First-principles data

| Compound | Space group | Case | Functional | Volume [Å^3/atom] |
|---|---|---|---|---|
| Ca2YTe3 | P-3m1 | - | DFT (LDA) | 29 |
| ZnAg4Sr | P-6m2 | +1% biaxial strain in the (0001) plane | SevenNet-0 (machine-learned potential) | 22 |
| Al6Ag2NiMo | Amm2 | -3% uniaxial strain along [100] | DFT (r2SCAN) | 15 |
| Au4CdLi3Ba3 | Cm | - | DFT (r2SCAN) | 26 |
| Pb3HgSe2Te2 | Cmmm | +1.2% biaxial strain in the (010) plane | vdW-DF2 | 36 |
| Nb3B2 | P4/mbm | +1% uniaxial strain along [110] | DFT (r2SCAN) | 13 |
| Zn4PdPt5 | P4/mmm | - | MACE-MPA-0 (machine-learned potential) | 15 |
| Pt5Yb | P6/mmm | - | DFT (r2SCAN) | 18 |